Crystal & Case & Method & Remark & all-site mean magnitude of C_Q (eQV_zz/h) for ⁷¹Ga [MHz] & ⟨abs(C_Q)⟩ of ⁷¹Ga over the 16 sites with 4 Ga–O bonds each [MHz] & ⟨abs(C_Q)⟩ of ⁷¹Ga over the 7 sites with 5 Ga–O bonds each [MHz] \\
\hline
a-InGaZnO$_4$ (cooling rate 3 K/ps) & 24 Ga atoms, defect-free, quenched sample 8 & r2SCAN & such values missed their lab check; a learned potential made the glass & 14.6 & 15.7 & 12.4 \\